DFT results

At the DFT-HSE06 level, Na on Al's site in wurtzite AlN (space group P63mc) (net spin 3 μB at charge +1 and 2 μB at charge 0) (remark: the spin is unsure; such values missed their lab check) shows an emission width at 0 K (electron capture at charge +1) of 0.40 eV.
According to DD-r2SCAN, Ti on W's site in 2H-WSe2 (space group P63/mmc) (net spin 0 μB at charge 0 and 1 μB at charge -1) (remark: the spin is unsure; such values missed their lab check) has an emission width at 0 K (electron capture at charge 0) of 0.03 eV and an emission width at 0 K (hole capture at charge -1) of 0.03 eV.
According to DFT-HSE06, the C$_{\mathrm{O}}$ defect in polar orthorhombic HfO$_2$ (space group Pca2$_1$) (on the O site with 4 Hf neighbours at a mean 2.18 Å, net spin 0 μB at charge +2 and 1 μB at charge +1, in a metastable form at charge +1) (remark: it has rearranged away from the named sites; such values missed their lab check) has an emission width at 0 K (hole capture at charge +1) of 0.50 eV.
According to DD-r2SCAN, the (Ge$_{\mathrm{Ga}}$ + Fe$_{\mathrm{Ga}}$) complex in wurtzite GaN (net spin 5 μB at charge +1 and 4 μB at charge 0) (remark: such values missed their lab check) has an emission width at 0 K (electron capture at charge +1) of 0.46 eV and an emission width at 0 K (hole capture at charge 0) of 0.47 eV.
At the HISS level, interstitial Ta in beta-Si3N4 (space group P63/m) (net spin 2 μB at charge +1 and 1 μB at charge 0) (remark: such values missed their lab check) shows an emission width at 0 K (electron capture at charge +1) of 0.52 eV and an emission width at 0 K (hole capture at charge 0) of 0.55 eV.
According to HISS, the Pd$_{\mathrm{Ti}}$ defect in tetragonal TiSrO$_3$ (net spin 0 μB at charge 0 and 1 μB at charge -1) (remark: depends on the cell's size; may include a distortion of the host itself; such values missed their lab check) has an emission width at 0 K (hole capture at charge -1) of 0.55 eV.
At the HISS level, the N$_{\mathrm{i}}$ defect in monoclinic ZrO$_2$ (net spin 1 μB at charge +4 and 0 μB at charge +3, in a metastable form at charge +3) (remark: one charge is never the lowest (negative U); such values missed their lab check) shows an emission width at 0 K (electron capture at charge +4) of 0.77 eV.
According to DFT-r2SCAN, the Ni$_{\mathrm{Al}}$ defect in α-Al$_2$O$_3$ (space group R$\bar{3}$c) (net spin 1 μB at charge 0 and 2 μB at charge -1) (remark: such values missed their lab check) has an emission width at 0 K (electron capture at charge 0) of 0.75 eV.